Simulation summary

## CsSc3Au2Te6 (C2/m), (110) surface, 8.0 Å film
DFT-LDA results
ionization potential: 5.06 eV

## MgBi (P-6m2), at a (0001) biaxial strain of +1%
DFT (PBEsol) results
density of states within about 0.4 eV of the Fermi level: 0.528 states/eV per atom